{"compound": "DySbOSe2", "space_group": "Pmn21, orthorhombic", "method": "DFT (r2SCAN)", "heat of formation [eV per atom]": -1.85}